DFT results

When V2Rh9Ir (space group P4/mmm) is calculated with r2SCAN meta-GGA, the average Bader volume per V atom is 9.1 Å3, the average Bader volume per Rh atom is 14.4 Å3 and the average Bader volume per Ir atom is 15.4 Å3.

We ran r2SCAN meta-GGA on BaMoO4 (space group P21/m) and found that its electron effective mass me* along the b direction is 4.2 m0, its electron mass in a direction 27° away from the perpendicular to the b–c plane is 10 m0 and its electron effective mass along a direction 3° from [10−1] is 14 m0.

When monoclinic Cd3Te2Se (space group #9) is calculated with GW (G0W0@r2SCAN), the calculated energy band gap is 1.66 eV.

We ran r2SCAN+rVV10 on orthorhombic Sc4BBr6 (space group #55) and found that its atomic volume is 26.3 Å³ per atom.

We ran r2SCAN meta-GGA on orthorhombic V8Ga (space group #69) and found that its E_f is -0.09 eV atom⁻¹.

When Ba2Zn3F10 (space group C2/m) is calculated with r2SCAN shifted to the HSE06 gap, the n(0) is 1.53, the electronic dielectric constant is 2.35, the refractive index at 589 nm is 1.54, the optical birefringence (λ → ∞) is 0.007, the Δn at 589 nm is 0.007 and the constringence is 93.

When Rb2CdThO4 (space group P2/m) is calculated with r2SCAN meta-GGA, the calculated lowest direct energy gap with spin–orbit effects is 3.01 eV.

We ran r2SCAN meta-GGA on hexagonal Sc3Mg3PtSi2 (space group #189) and found that its per-atom electron population of the occupied Sc(3d) states is 1.9, its occupied Sc 3d band centre relative to EF is -1.82 eV, its per-atom electron population of the occupied Pt(5d) states is 9.3, its occupied Pt 5d band centre relative to EF is -3.55 eV, its per-atom electron population of the occupied Si(3p) states is 3.8 and its occupied Si 3p band centre relative to EF is -2.44 eV.

We ran r2SCAN+U on orthorhombic CsMnNpCl6 (space group #74) and found that its absolute value of eQV_zz/h at the manganese nucleus is 29.0 MHz and its max. NQR freq. (Mn) is 8.69 MHz.

We ran r2SCAN meta-GGA on triclinic LiLa5Si4ON10 (space group #1) and found that its elastic stiffness constant C44 is 85.5 GPa, its elastic stiffness constant C55 is 75.3 GPa, its elastic stiffness constant C66 is 84.4 GPa, its elastic stiffness constant C14 is -11.2 GPa, its elastic stiffness constant C15 is 3.1 GPa and its elastic stiffness constant C16 is -3.8 GPa.

We ran r2SCAN meta-GGA on orthorhombic ZrMnB4 (space group #55) and found that its ρλ figure of merit along the worst transport axis is 35.6 ×10⁻¹⁶ Ω m².

When HfPt5P (space group P4/mmm) is calculated with r2SCAN meta-GGA, the optical reflectivity R at 450 nm is 56 %, the optical reflectivity R at 550 nm is 53 %, the optical reflectivity R at 633 nm is 54 % and the optical reflectivity R at 650 nm is 54 %.